* Pd3B2 (Imma): MACE-MPA-0 (machine-learned potential) (remark: without LO-TO splitting) highest phonon wavenumber at q = 0 (without LO–TO splitting) 560 cm-1
* Zn2Mn2N (P4/mmm, no. 123): PBEsol (remark: without LO-TO splitting) highest phonon wavenumber at q = 0 (without LO–TO splitting) 692 cm-1
* AlNi5 (Pmmn, no. 59): EAM (force field) (remark: without LO-TO splitting) highest phonon wavenumber at q = 0 (without LO–TO splitting) 344 cm-1
* InGdSe2 (R-3m, no. 166): MACE-MPA-0 (machine-learned potential) (remark: without LO-TO splitting) highest phonon wavenumber at q = 0 (without LO–TO splitting) 158 cm-1
* NiCd8 (I4/mmm): MACE-MPA-0 (machine-learned potential) (remark: without LO-TO splitting) highest phonon wavenumber at q = 0 (without LO–TO splitting) 130 cm-1
* BiCuRb5P (R3m, no. 160): SevenNet-l3i5 (machine-learned potential) (remark: without LO-TO splitting) highest phonon wavenumber at q = 0 (without LO–TO splitting) 298 cm-1
* NdSCl (P4/nmm, no. 129): SevenNet-0 (machine-learned potential) (remark: without LO-TO splitting) highest phonon wavenumber at q = 0 (without LO–TO splitting) 280 cm-1
* Pt3SiGe4 (Pm, no. 6): PET-OMat-S (machine-learned potential) (remark: without LO-TO splitting) highest phonon wavenumber at q = 0 (without LO–TO splitting) 328 cm-1
* Ni3PdFeRe3 (P4mm, no. 99): SevenNet-l3i5 (machine-learned potential) (remark: without LO-TO splitting) highest phonon wavenumber at q = 0 (without LO–TO splitting) 353 cm-1
* Al2AgBa2O6 (C2/m, no. 12): SevenNet-l3i5 (machine-learned potential) (remark: without LO-TO splitting) highest phonon wavenumber at q = 0 (without LO–TO splitting) 778 cm-1
* AgCu2Hf3S8 (R-3m, no. 166): PBEsol (remark: without LO-TO splitting) highest phonon wavenumber at q = 0 (without LO–TO splitting) 380 cm-1
* Al4AgNi2 (R3m, no. 160): EAM (force field) (remark: doubtful: it relaxed to a cell whose proportions differ from the given one's by over 8%; without LO-TO splitting) highest phonon wavenumber at q = 0 (without LO–TO splitting) 294 cm-1